crystal & symmetry & system & theory & remark & result \\
\hline
ZrFeCoGa & F-43m & - & optPBE-vdW & - & DOS near E$_{F}$ (about ±0.2 eV) 0.227 states/eV per atom; average electron speed at the Fermi level 2.294 10⁵ m/s; Hill shear modulus 87.84 GPa; modulus of elasticity (Hill average) 224.8 GPa; elastic constant C$_{11}$ 283.5 GPa; elastic constant C$_{12}$ 112.8 GPa \\
MnIr$_{2}$Ge & Fm$\bar{3}$m & - & rSCAN & - & DOS near E$_{F}$ (about ±0.2 eV) 0.306 states/eV per atom; average electron speed at the Fermi level 5.202 10⁵ m/s; spin polarisation near the Fermi level 95.17 %; largest on-site spin moment 3.733 Bohr magnetons \\
Ca$_{6}$Cd$_{2}$N & Fm$\bar{3}$m & - & r2SCAN & doubtful & DOS near E$_{F}$ (about ±0.2 eV) 0.721 states/eV per atom \\
SiSe$_{3}$ & P2$_{1}$/m & - & vdW-DF2 & - & DOS near E$_{F}$ (about ±0.2 eV) 0.260 states/eV per atom \\
CoTi$_{2}$S$_{4}$ & C2/m & external pressure of 6 GPa & TPSS & - & DOS near E$_{F}$ (about ±0.2 eV) 0.567 states/eV per atom \\
L12 TiIr$_{3}$ & Pm$\bar{3}$m & external pressure of 4 GPa & AM05 & - & DOS near E$_{F}$ (about ±0.2 eV) 0.680 states/eV per atom; average electron speed at the Fermi level 4.861 10⁵ m/s \\
V$_{2}$Au & I4/mmm & - & r2SCAN & - & DOS near E$_{F}$ (about ±0.2 eV) 0.625 states/eV per atom; average electron speed at the Fermi level 3.656 10⁵ m/s \\
W$_{2}$Mo$_{2}$Ni & P1 & (001) in-plane biaxial strain of +1.5% & HSE06 & - & DOS near E$_{F}$ (about ±0.2 eV) 0.526 states/eV per atom \\
Mg$_{6}$AgGa$_{2}$ & P$\bar{6}$2m & same cell size and shape as Mg$_{6}$CuGa$_{2}$ & MS1 & - & DOS near E$_{F}$ (about ±0.2 eV) 0.357 states/eV per atom \\
Lu$_{4}$FeZn$_{3}$ & P4/mmm & - & GAM & - & DOS near E$_{F}$ (about ±0.2 eV) 0.846 states/eV per atom \\
W$_{2}$Ru & P$\bar{3}$m1 & - & HSE06 & - & DOS near E$_{F}$ (about ±0.2 eV) 0.779 states/eV per atom \\
RbTiBr$_{3}$ & P6$_{3}$/mmc & (11$\bar{2}$0) in-plane biaxial strain of -2.4% & PBEsol & - & DOS near E$_{F}$ (about ±0.2 eV) 0.444 states/eV per atom; largest on-site spin moment 0.994 Bohr magnetons; energy difference ΔE with respect to the unstrained lattice 4.799 meV per atom; mean in-plane normal stress in the tension-positive convention -1.091 GPa \\
CoRuCuAl$_{2}$ & P4mm & +1.8% [001]/[100] shear strain & WC & - & DOS near E$_{F}$ (about ±0.2 eV) 0.713 states/eV per atom \\
LaNa$_2$O$_6$Ru & Fm-3m, cubic & - & BEEF-vdW & - & DOS near E$_{F}$ (about ±0.2 eV) 0.467 states/eV per atom \\
IrCo3Ag & R3m & - & r2SCAN & doubtful: two programs disagree under PBEsol & DOS near E$_{F}$ (about ±0.2 eV) 0.821 states/eV per atom \\
IrCoSi & P4/nmm & - & r2SCAN-L & - & DOS near E$_{F}$ (about ±0.2 eV) 1.115 states/eV per atom \\
La$_{3}$Al$_{4}$Ge$_{2}$ & C2/m & - & HSE06 & - & DOS near E$_{F}$ (about ±0.2 eV) 0.297 states/eV per atom; Hill shear modulus 59.00 GPa; modulus of elasticity (Hill average) 139.7 GPa; ν$_{VRH}$ 0.184; speed of sound (longitudinal, polycrystalline) 5.442 km/s; aggregate shear-wave velocity V$_{S}$ 3.387 km/s \\
Ta2Ir & I4/mmm & -2% uniaxial strain along [001] & r2SCAN & - & DOS near E$_{F}$ (about ±0.2 eV) 0.993 states/eV per atom; average electron speed at the Fermi level 3.387 10⁵ m/s; energy difference ΔE with respect to the unstrained lattice 4.612 meV per atom; uniaxial tensile stress (negative in compression) -4.225 GPa \\
La2Ni4GeSb3 & P-4m2 & - & mBEEF & doubtful & DOS near E$_{F}$ (about ±0.2 eV) 0.457 states/eV per atom \\
ordered Y$_{2}$Si$_{0.5}$Ge$_{0.5}$S & Cmmm & - & r2SCAN & - & DOS near E$_{F}$ (about ±0.2 eV) 0.158 states/eV per atom \\
YNiCu & Pmma & (100) in-plane biaxial strain of -1% & r2SCAN+rVV10 & - & DOS near E$_{F}$ (about ±0.2 eV) 0.639 states/eV per atom; energy difference ΔE with respect to the unstrained lattice 1.110 meV per atom; mean in-plane normal stress in the tension-positive convention -0.971 GPa \\
LuWO4 & Cmmm & on the lattice of ScWO4 & r2SCAN & - & DOS near E$_{F}$ (about ±0.2 eV) 0.231 states/eV per atom \\
BaSn & P6$_{3}$/mmc & - & SCAN & doubtful & DOS near E$_{F}$ (about ±0.2 eV) 1.004 states/eV per atom; average electron speed at the Fermi level 4.336 10⁵ m/s \\
Ta$_{3}$ZnN & Cmcm & - & TM & - & DOS near E$_{F}$ (about ±0.2 eV) 0.375 states/eV per atom \\